| Compound | System | Functional | Remark | Effective coordination number averaged over La sites | ⟨d_bond⟩ of La [Å] | Mean Bader charge qB of lanthanum [e] | Nearest-neighbor La–La distance [Å] | d_min(La–V_O) [Å] | Average bond vector change in regions remote from the dopants [Å] |
|---|---|---|---|---|---|---|---|---|---|
| free-standing (-111) slab of monoclinic (P21/c) Hf0.5Zr0.5O2 with 6 cation layers | Hf and Zr in alternate planes, with 2 H2O taken up on each face, doped with 2 La for Hf and 1 O vacancy per 44 Å² cell, dopants in the outermost cation layer at the face with the higher vacuum level before doping | r²SCAN+rVV10 | not checked against measurements; includes a lasting rearrangement of the host | 5.85 | 2.395 | 2.16 | 3.65 | 3.48 | 0.01 |